| Crystal | Symmetry | Functional | Result | measured |
|---|---|---|---|---|
| Sc₂TaC₂Br | No. 187 | r2SCAN | density 7.15 g/cm³; cohesive energy 6.49 eV/atom; states at Fermi level 0.098 per eV per atom | - |
| Mg₂₅SnSe₂₇ | No. 107 | r2SCAN+rVV10 | density 4.31 g/cm³; cohesive energy 3.69 eV/atom | - |
| MgAl₂TiO₆ | No. 146 | r2SCAN+U | density 3.98 g/cm³ | - |
| Mn₂TiGe | No. 225 | r2SCAN | density 6.83 g/cm³; energy above competing phases 160 meV/atom; cohesive energy 4.03 eV/atom; states at Fermi level 0.56 per eV per atom | - |
| NaTiTa₂N₄ | No. 166 | r2SCAN | density 9.26 g/cm³; energy above competing phases 78 meV/atom; cohesive energy 6.41 eV/atom; states at Fermi level 0.38 per eV per atom | - |
| Y₄Mg₃Si₂ | No. 10 | r2SCAN | density 3.59 g/cm³; energy above competing phases 82 meV/atom; cohesive energy 3.86 eV/atom; states at Fermi level 0.53 per eV per atom | - |
| Sr₂MnGe₃(PO₄)₆ | No. 2 | r2SCANh | density 3.98 g/cm³; energy above competing phases 28 meV/atom | - |
| Li₂Mg₃Al₂Te₂Se₅ | No. 164 | r2SCAN | density 3.89 g/cm³; energy above competing phases 86 meV/atom; cohesive energy 3.48 eV/atom | - |
| zinc cyanamide | No. 122 | r2SCAN+rVV10 | density 3.41 g/cm³; energy above competing phases -122 meV/atom; cohesive energy 4.90 eV/atom | - |
| Sc3Al | P63/mmc | PBEsol | density 3.20 g/cm³; energy above competing phases -11 meV/atom; states at Fermi level 1.49 per eV per atom | - |
| CaV2O6 | C2/m | r2SCAN | density 3.10 g/cm³; energy above competing phases -11 meV/atom; cohesive energy 5.98 eV/atom | - |
| BaHf(BO₃)₂ | No. 148 | r2SCAN | density 5.54 g/cm³; energy above competing phases -37 meV/atom; cohesive energy 6.98 eV/atom | - |
| Ca₂La₂CuSb₄S₁₂ | No. 1 | r2SCAN | density 4.31 g/cm³; energy above competing phases 79 meV/atom; cohesive energy 4.10 eV/atom; states at Fermi level 0.28 per eV per atom | - |
| TiBe₃ | No. 166 | r2SCAN+rVV10 | density 3.05 g/cm³; energy above competing phases -2 meV/atom; cohesive energy 4.38 eV/atom; states at Fermi level 0.32 per eV per atom | density 3.008 g/cm³ (X-ray density) |
| SrTa4Ru5 | P4/mmm | r2SCAN | density 12.65 g/cm³; energy above competing phases 95 meV/atom; cohesive energy 6.79 eV/atom; states at Fermi level 0.60 per eV per atom | - |
| Cs₃Pd₆Se₈ | No. 38 | r2SCAN | density 5.27 g/cm³; energy above competing phases 33 meV/atom; cohesive energy 3.49 eV/atom; states at Fermi level 0.44 per eV per atom | - |
| ThNi₃ | No. 194 | r2SCAN | density 11.13 g/cm³; cohesive energy 5.29 eV/atom; states at Fermi level 0.337 per eV per atom | - |
| Zn2P2S6 | C2/c | r2SCAN+rVV10 | density 2.89 g/cm³; energy above competing phases 37 meV/atom; cohesive energy 3.37 eV/atom | Zn2P2S6 (monoclinic, C2/m): density 3.24 g/cm³ (calculated from X-ray cell) |
| GaAs₂O₆ | No. 173 | r2SCAN | density 4.54 g/cm³; energy above competing phases 1 meV/atom; cohesive energy 4.36 eV/atom | - |
| hcp Mg | P63/mmc | r2SCAN | density 1.80 g/cm³; energy above competing phases -2 meV/atom; cohesive energy 1.71 eV/atom; states at Fermi level 0.36 per eV per atom | density 1.74 g/cm³ (hex), cohesive energy 35 kcal/mol (298 K) |
| CuVO4 | C2/c | r2SCAN+U | density 3.98 g/cm³; energy above competing phases 88 meV/atom | - |
| SrAg₂O₄ | No. 131 | r2SCAN | density 5.43 g/cm³; energy above competing phases 135 meV/atom; cohesive energy 3.67 eV/atom | - |
| Sr2P7I | P213 | r2SCAN | density 3.41 g/cm³; energy above competing phases -26 meV/atom; cohesive energy 3.66 eV/atom | - |
| IrPt | No. 59 | revTPSS | density 22.17 g/cm³; states at Fermi level 1.22 per eV per atom | - |
| Ag₂Nb₂MoO₈F₂ | No. 39 | r2SCAN+rVV10 | density 6.00 g/cm³; energy above competing phases 49 meV/atom; cohesive energy 5.59 eV/atom | - |
| Mn₃ZnB₄ | No. 47 | r2SCAN | density 6.26 g/cm³; energy above competing phases 52 meV/atom; cohesive energy 4.80 eV/atom; states at Fermi level 0.26 per eV per atom | - |
| MgAl₄GeN₆ | No. 4 | r2SCAN | density 3.70 g/cm³; energy above competing phases 16 meV/atom; cohesive energy 5.37 eV/atom | - |
| PrNiB | P4/nmm | r2SCAN | density 6.58 g/cm³; energy above competing phases 40 meV/atom; states at Fermi level 0.85 per eV per atom | - |
| TiWB₃ | No. 63 | r2SCAN | density 9.51 g/cm³; energy above competing phases 2 meV/atom; cohesive energy 7.05 eV/atom; states at Fermi level 0.25 per eV per atom | - |
| Ti₄Os₇IrSi₄ | No. 215 | r2SCAN | density 14.01 g/cm³; energy above competing phases 51 meV/atom; cohesive energy 7.02 eV/atom; states at Fermi level 0.33 per eV per atom | - |
| CsTa₂₈Nb₁₆Bi₈ | No. 38 | r2SCAN | density 12.40 g/cm³; energy above competing phases 26 meV/atom; cohesive energy 6.54 eV/atom; states at Fermi level 1.01 per eV per atom | - |
| RhNb₂O₆ | No. 136 | r2SCAN | density 6.18 g/cm³; energy above competing phases 96 meV/atom; cohesive energy 6.25 eV/atom; states at Fermi level 0.28 per eV per atom | - |